A surface Zr atom (bonded to 6 O, and to O of the adsorbate; 1.6 Å below the adsorbate-free surface's top heavy atom) beside adsorbed atomic O on ZrO2(-111) (monoclinic, hydroxylated, bridging OH at 4.5 nm⁻²) (areal coverage of 0.75 per square nanometer) was studied in r2SCAN on r2SCAN+rVV10 geometries (remark: a bond of the surface opens), where its Bader charge of Zr (ground state) equals 2.62 e and its Bader charge of Zr (with the core hole, counting its charge) equals 2.67 e.
A pair made of C incorporated on the O sublattice and Zr incorporated on the Al sublattice (C_O–Zr_Al) in α-alumina (charge -1, atom: Zr with 1 C at 1.96 Å and 5 O at 2.00 to 2.23 Å, part of the defect) was studied in r2SCAN, where its Bader charge of Zr (ground state) equals 2.33 e.